{"formula": "reduced-density amorphous InGaZnO4 (ρ = 5.53 g cm⁻³)", "case": "Ga atom (bonded to 4 O; 4.00 Å from the defect) at an O vacancy (charge 0; the missing O was bonded to 1 In, 1 Ga and 2 Zn; nearest metals In at 1.9 Å, Zn at 2.0 Å, Zn at 2.2 Å, Ga at 2.3 Å and Zn at 3.6 Å)", "xc": "LAK on r2SCAN geometries", "remark": "such values missed their lab check; a learned potential made the glass", "quadrupole coupling C_Q of ⁷¹Ga [MHz]": 14.7}